Simulation summary

HSE06 gives Cu3FS3Te (R3m, #160) (remark: doubtful) an electron effective mass of 0.54 m_e.
GLLB-SC gives InO4V (I41/a, #88) (+3% shear strain between [100] and [001]) an electron effective mass of 1.25 m_e.